Computed values

one N atom replacing one O atom in a-InGaZnO₄ at a reduced density of 5.24 g/cm³ (on O site, pre-defect bond distances to Ga/Zn/In = 1.82/1.90/2.11 Å) was studied in HSE06 (relaxed in HSE06) (remark: a learned potential made the glass; not checked against measurements, and a related check on crystals missed; the RPA puts such levels lower in energy; one site in one model; includes a lasting rearrangement of the glass), where its charge-state transition level (+1/-1) under the CBM equals 1.25 eV.